According to LAK with a full core hole on r2SCAN geometries, a random O atom in amorphous oxide with a metal composition of In:Ga:Zn = 5:1:3 (pristine) (remark: such values missed their lab check; a learned potential made the glass) has an onset of the O K-edge absorption (where the cross-section reaches 0.25 Mb, with 1 eV broadening, calibrated to ZnO's measured peak, mean over 32 sites) of 531.70 eV, an onset of the O K-edge absorption (where the cross-section reaches 0.25 Mb, with 1 eV broadening, calibrated to ZnO's measured peak, lowest of 32 sites) of 530.94 eV, an onset of the O K-edge absorption (where the cross-section reaches 0.25 Mb, with 1 eV broadening, calibrated to ZnO's measured peak, highest of 32 sites) of 533.01 eV, a scatter (1σ) of the onset of the O K-edge absorption (over 32 sites) of 0.46 eV, an onset of the O K-edge absorption (where the cross-section reaches 0.25 Mb, with 1 eV broadening, calibrated to ZnO's measured peak, mean over the 3 sites where it's bonded to 2 In and 1 Ga) of 531.94 eV and an onset of the O K-edge absorption (where the cross-section reaches 0.25 Mb, with 1 eV broadening, calibrated to ZnO's measured peak, mean over the 3 sites where it's bonded to 2 In, 1 Ga and 1 Zn) of 532.15 eV.

According to harmonic transition-state theory on optB88-vdW//rev-vdW-DF2, the H-transfer step from adsorbed CHCC to the Ru(10-15) surface, CHCC* → CCC* + H* (remark: the same calculation in rev-vdW-DF2 missed its lab check on barriers) has a log10 of the forward rate constant in s⁻¹ (200 °C) of 0.8, a log10 of the forward rate constant in s⁻¹ (300 °C) of 3.0, a log10 of the forward rate constant in s⁻¹ (400 °C) of 4.5 and a log10 of the backward rate constant in s⁻¹ (300 °C, per site at unit coverages) of 5.2.

At the rev-vdW-DF2//r2SCAN+rVV10 level, the reaction GeH4(g) → GeH3* + H* (dissociative adsorption; GeH3 goes to the N atom and H to the Ga atom) at two bonded surface atoms (bare Ga and bare N) on clean GaN (10-10) facet (1.32 nm² slab cell) (remark: not checked against measurements) shows an adsorption energy before reaction (negative if bound) of -0.39 eV, a reaction energy (from the separated reactants to the product) of -1.82 eV and a reaction energy (from the separated reactants to the product, at the best site found) of -2.18 eV.

According to rev-vdW-DF2 on r2SCAN+rVV10 geometries, one Pt atom on free-standing monolayer 1H-MoS2 with one Mo vacancy (remark: not checked against measurements; leaving the opening costs more) has a barrier to pass through the sheet from its deepest site of 0.66 eV.

At the scalar-relativistic r2SCAN level, an isolated Ga⁰–Cd⁰ atom pair (lowest electronic state located, positive if the negative end points away from Cd) shows a dipole moment (2.2 Å apart) of 0.59 D, a dipole moment (2.4 Å apart) of 0.63 D and a dipole moment (2.6 Å apart) of 0.64 D.

According to DFT-PBEsol, a freestanding (110) thin film (t = 1.2 nm) of cobalt aluminide (Pm-3m) (slab of 6 atomic layers, ordered N adlayer (8.9 atoms/nm²) on the top surface, 300 K, transport along [001], projected onto atomic spheres) (remark: the adsorbed layer is unstable against desorbing as molecules) has a share of the ballistic conductance (layer 6 from the top, Al/Co) of 25.1 %.

According to HSE06 on r2SCAN geometries, a Zn atom (neighbours O at 1.98, 1.98 and 1.99 Å; nearest metal Ga at 2.90 Å; 1.92 Å from the defect) at an O vacancy holding one H (charge 0; as H on metal; the missing O was bonded to 1 Ga and 2 Zn; nearest metals Ga at 1.8 Å, Zn at 1.9 Å, Zn at 2.1 Å, Zn at 3.2 Å and Zn at 3.2 Å) in amorphous In-Ga-Zn oxide (In:Ga:Zn = 1:1:4) (remark: not checked against measurements; a learned potential made the glass; the isotropic part lacks core polarization; this form is never the stable one in HSE06) has an isotropic ⁶⁷Zn hyperfine coupling of 113 MHz, a principal ⁶⁷Zn hyperfine value (smallest in size) of 105 MHz, a principal ⁶⁷Zn hyperfine value (middle in size) of 107 MHz and a principal ⁶⁷Zn hyperfine value (largest in size) of 126 MHz.

At the r2SCAN + Boltzmann transport with a constant mean free path level, Ni2ZrSn (Fm-3m) (r²SCAN geometry) (remark: not checked against measurements) shows a transverse orbital magnetoresistance Δρ/ρ (averaged over three axes, with field times mean free path at 100 T nm) of 0.61 %, a transverse orbital magnetoresistance Δρ/ρ (averaged over three axes, with field times mean free path at 1000 T nm) of 38 %, a longitudinal orbital magnetoresistance Δρ/ρ (averaged over three axes, with field times mean free path at 100 T nm) of 0.15 % and a longitudinal orbital magnetoresistance Δρ/ρ (averaged over three axes, with field times mean free path at 1000 T nm) of 2.7 %.

At the PBEsol on HSE06 geometries level, interstitial Mo in monoclinic HfO2 (P21/c) (charge +3, spin 1/2, about C1 symmetry, nucleus: Hf with 7 O at 2.06 to 2.21 Å, 2.89 Å from the atom with the most spin) (remark: hardly checked against measurements for such a metal; the isotropic part lacks core polarization) shows an isotropic ¹⁷⁷Hf hyperfine coupling a of -3.82 MHz and an axial ¹⁷⁷Hf hyperfine coupling b (A∥ = a + 2b) of 2.57 MHz.

At the DFT-HSE06 level, Hg replacing Al in aluminum nitride (energetically preferred configuration in each charge state) (remark: not checked against measurements) shows a relaxation volume (charge 0) of 11.0 Å³, a slope of the formation energy with tensile biaxial strain in the (001) plane (charge 0) of -253 meV/% and a slope of the formation energy with tensile strain under uniaxial stress along [100] (charge 0) of -90 meV/%.

At the ωB97M-V//ωB97X-D3(BJ) level, the gas-phase dissociation OSiMe3⁻ → Si(O)Me2⁻ + CH3 (parent molecule: trimethylsiloxyl radical) (remark: not checked against measurements) shows a dissociation energy at 0 K of 3.76 eV.

According to r2SCAN-D4/SMD//B3LYP-D4 with no outer waters, the aqueous conversion of [In(C4H3O4)(OH)(H2O)4]⁺ (octahedral, singlet, ligand bound by 1 carboxyl O, protonated at carboxyl O) to [In(C4H3O4)(OH)(H2O)5]⁺ (pentagonal bipyramidal, singlet, ligand bound by 1 carboxyl O, protonated at carboxyl O) (balanced by liquid water; ligand, in any protonation state: maleate) (remark: not checked against measurements) has a standard Gibbs energy change at 25 °C of 11.2 kJ/mol.

According to r2SCAN on r2SCAN+rVV10 geometries, a C atom (in C3H9Si; bonded to 3 H and Si; one of 3 alike) of the adsorbed product of the step SiMe3(NMe2) → SiMe3* + NMe2* on bare Pt(111) (coverage 0.94 per nm²) (remark: the program warned about the relaxation's electronic state; the product may have lower forms) has a Bader charge of C (ground state) of -0.75 e, a Bader charge of C (with the core hole, counting its charge) of -1.41 e and an adsorbate's gain of Bader electrons with the core hole (which overstates the charge transfer) of 0.46.

At the HSE06 on r2SCAN geometries level, an O atom (neighbours Ga at 1.91 Å (which has 5 O), Ga at 1.93 Å (4 O), Ga at 1.94 Å (3 O); 2.9 Å from the defect) at an O vacancy holding one H (charge 0; as H on metal; the missing O was bonded to 3 Ga; nearest metals Ga at 1.7 Å, Ga at 2.0 Å, Ga at 2.2 Å, Ga at 3.0 Å and Ga at 3.4 Å) in glassy Ga2O3 (remark: a learned potential made the glass; this form is never the stable one in HSE06) shows a net s spin on the atom (in its PAW sphere) of 0.011 electrons and a net p spin on the atom (in its PAW sphere) of 0.041 electrons.

According to r2SCAN+rVV10, GeH4 on α-cristobalite SiO2(101) with 4.9 single silanols per nm² (molecular adsorption, coverage 0.61 nm⁻²) has a shortest nonbonded distance from adsorbate H to surface H of 2.00 Å and a largest change in Ge-H bond length on adsorption of 0.010 Å.

At the LAK on r2SCAN geometries level, a Zn atom (with a share of the trapped electrons; neighbours O at 1.99, 2.03 and 2.12 Å; nearest metal Ga at 2.46 Å; 4.63 Å from the defect) at interstitial H (charge -1; as a hydroxyl; nearest metals In at 2.6 Å, In at 2.6 Å, Ga at 2.7 Å, Ga at 2.8 Å and In at 2.8 Å) in low-density a-InGaZnO4 (ρ = 5.24 g/cm³) (remark: such values missed their lab check; a learned potential made the glass; metals trap two of the electrons, and in HSE06 such forms are almost never as stable as charge +1) shows a quadrupole coupling C_Q of ⁶⁷Zn of 22.0 MHz and a field-gradient asymmetry η of 0.33.

At the rev-vdW-DF2//r2SCAN+rVV10 level, the etch step *MoF3 + *F → MoF4(g) (the Mo is an adatom, and takes F from the terrace) on Mo(110) + 3.6 F nm⁻² (terrace) (lateral cell area of 1.12 nm²) (remark: not checked against measurements; a structure isn't fully relaxed; the open-shell product is less sure) shows a desorption energy of the gaseous product of 4.02 eV and a desorption energy of the gaseous product (from its lowest adsorbed form found) of 4.50 eV.

According to ωB97X-D3(BJ), gaseous GaCpCl2⁻ (doublet, rearranged, anion of: dichloro(cyclopentadienyl)gallium) has a Hirshfeld charge on the Ga atom of 0.23 e, a Hirshfeld charge on each Cl atom of -0.38 e, a Hirshfeld spin population on the Ga atom of 0.66 and a Hirshfeld spin population on each Cl atom of 0.09.

At the r2SCAN-D4/SMD//B3LYP-D4 with no outer waters level, the aqueous equilibrium [PdCl(H2O)3]⁺ + Cl⁻ ⇌ [PdCl2(H2O)2] + H2O (remark: the same calculation in ωB97M-V/SMD missed its lab check; the method's mean absolute error on like measurements is 8.8 log units) shows a log10 of the binding constant at 25 °C of 15.1.

At the r2SCAN+rVV10//rev-vdW-DF2 level, the reaction WCl6* + B* → WCl5* + BCl* on W(110) (remark: this method puts whole depositions too far uphill) shows a reaction energy (each species adsorbed separately) of -3.36 eV.

At the DFT-HSE06 level, La2Zn5Pb (Cmcm) (structure optimized with r2SCAN, axes chosen so that b > c > a) shows a ballistic conductance per area (across the (111) plane) of 0.345 ×10¹⁵ S/m².

According to RPBE//rev-vdW-DF2, Ir(111) with adsorbed IrCl(CO)3 (remark: the same calculation in rev-vdW-DF2 missed its lab check) has an adsorption energy (negative if bound) of -1.56 eV and a formation energy (against Ir(s), CH4(g), H2O(g), HCl(g) and H2(g)) of 4.56 eV.

At the r2SCAN ΔSCF level, a Ga atom (neighbours O at 1.75, 1.76 and 1.77 Å; nearest metal Zn at 3.01 Å; 2.41 Å from the defect) at an O vacancy (charge +2; the missing O was bonded to 2 Ga and 2 Zn; nearest metals Zn at 2.4 Å, Ga at 2.4 Å, Zn at 2.5 Å, Ga at 3.0 Å and Zn at 3.1 Å) in amorphous In-Ga-Zn oxide (In:Ga:Zn = 1:3:6) (remark: not checked against measurements; a learned potential made the glass; without the cell's charged background, about 0.2 eV higher per unit of positive charge) shows a core-level Ga 2p binding-energy shift (relative to its element's mean in the defect-free film) of 0.78 eV.

At the r2SCAN+rVV10 level, polar orthorhombic (space group No. 29) ZrO2 co-substituted with Gd (3.12% of cation sites) and Sc (3.12% of cation sites) plus compensating O-site vacancies (1.56% of O sites) (fully relaxed, single Zr30GdScO63 SQS) shows a density of 5.996 g/cm³ and an effective polar phonon frequency of 302 cm-1.

According to ωB97M-V/C-PCM//B3LYP-D4, the aqueous cleavage of the Si-Si bond of Si(OSiH3)2(SiH3)-SiH3 (a cluster model of silicon under its native oxide) by water (direct pathway with no adduct intermediate, in pure water, 3 extra water molecules treated explicitly) (remark: this method missed its lab check) has a Gibbs energy barrier at 25 °C (largest rise from the reactants or any minimum reached first) of 101.5 kJ/mol and a log10 of the Eyring rate per bond in s⁻¹ (25 °C, in pure water) of -5.0.

At the harmonic transition-state theory on rev-vdW-DF2 level, CH3CCH* → CH3CC* + H* on the Si-terminated TaSi2(10-12) surface (remark: this method missed its lab check on barriers; the surface itself rearranges) shows a log10 of the forward rate constant in s⁻¹ (200 °C) of 4.5, a log10 of the forward rate constant in s⁻¹ (300 °C) of 6.1, a log10 of the forward rate constant in s⁻¹ (400 °C) of 7.2, a log10 of the backward rate constant in s⁻¹ (300 °C, per site at unit coverages) of 4.6 and a log10 of the reaction probability per collision from the gas (300 °C) of 0.0.

At the r2SCAN-D4//ωB97X-D3(BJ) level, the gas-phase dissociation InMe(OSiMe3) → In(OSiMe3) + CH3 (remark: not checked against measurements) shows a bond dissociation energy at 0 K of 0.54 eV.

At the PBE0-D3(BJ)//ωB97X-D3(BJ) level, the gas-phase ion-pair formation e⁻ + n-C4H10 → nBu⁺ (rearranged) + H⁻ + e⁻ (parent molecule: butane) (remark: not checked against measurements) shows a thermochemical threshold energy at 0 K of 10.59 eV.

According to r2SCAN+rVV10, a free-standing (100) film of 6 cation layers cut from polar orthorhombic (Pca21) Hf0.5Zr0.5O2 (polar axis c, Hf and Zr in alternate planes, with 2 NH3 taken up on each face per 26 Å² cell) (remark: not checked against measurements) has a mean bond length of NH2 bound to 2 cations (at the polarization's negative face) of 2.26 Å, a mean Bader charge of NH2 bound to 2 cations (at the polarization's negative face) of -0.60 e, a mean bond length of NH3 bound to 1 cation (at the polarization's negative face) of 2.51 Å, a mean Bader charge of NH3 bound to 1 cation (at the polarization's negative face) of 0.04 e, a mean bond length of O bound to 2 cations (at the polarization's negative face) of 2.01 Å and a mean Bader charge of O bound to 2 cations (at the polarization's negative face) of -1.27 e.

At the DFT-r2SCAN level, a vacancy of Mg next to interstitial H in MgO (Fm-3m) (charge -1, C4v symmetry, atom: the defect's H, with 1 O as neighbours) shows a single-atom (Einstein) wavenumber (stiffest axis, with all other atoms held) of 3370 cm-1, a single-atom (Einstein) wavenumber (middle axis, with all other atoms held) of 806 cm-1 and a single-atom (Einstein) wavenumber (softest axis, with all other atoms held) of 803 cm-1.

According to ωB97M(2)//PBE0-D3(BJ), the gas-phase reaction AlCl2(OiPr) → AlCl2(OH) + propene (remark: not checked against measurements) has a reaction enthalpy at 298 K of 60.0 kJ/mol.

At the HSE06 on r2SCAN geometries level, an O atom (bonded to 2 In and 1 Zn; to 3 In without the defect; 1.48 Å from the defect) at interstitial H (charge -1; as a hydroxyl; nearest metals Zn at 2.5 Å, In at 2.6 Å, In at 2.7 Å, Zn at 2.8 Å and In at 2.8 Å) in indium zinc oxide (amorphous, 1 In per 1 Zn) (remark: such values missed their lab check; a learned potential made the glass; it may ionize in a larger cell; metals trap two of the electrons, and in HSE06 such forms are almost never as stable as charge +1; includes a lasting rearrangement of the glass) shows a quadrupole coupling C_Q of ¹⁷O of 4.03 MHz.